Calculated properties

Cl_O in Ba₃Bi₂(PO₄)₄ in C2/c, #15 (Wyckoff position 8f (0.07, 0.09, 0.05), at the chemical potential limit most favorable to the defect) was studied in r²SCAN with HSE06 band edges, where its E_form at the VBM (q = +1) equals -1.30 eV, its E_form at the VBM (q = 0) equals 2.58 eV and its E_form at the VBM (q = -1) equals 6.98 eV. Within r²SCAN with HSE06 band edges, Pt_La in BaLa₂PtO₅ in P4/mbm, #127 (Δμ at the growth limit of lowest defect ΔH_f) is found to have an E_form at the VBM (q = 0) of 2.50 eV, an E_form at the VBM (q = -1) of 3.48 eV, an E_form at the VBM (q = -2) of 5.26 eV and an E_form at the VBM (q = -3) of 7.33 eV. Within r²SCAN with HSE06 band edges, O_P in InAlP₂ in P-4m2, #115 (Δμ at the growth limit of lowest defect ΔH_f) (remark: further charges may be stable) is found to have an E_form at the VBM (q = +1) of 1.69 eV, an E_form at the VBM (q = 0) of 2.84 eV and an E_form at the VBM (q = -1) of 3.80 eV. Cd on Ag's site in AgIr(SO4)2 in C2/m (in the growth that favours it most) was studied in r²SCAN with HSE06 band edges (remark: further charges may be stable), where its E_form at the VBM (q = +1) equals 0.12 eV and its E_form at the VBM (q = 0) equals 2.32 eV.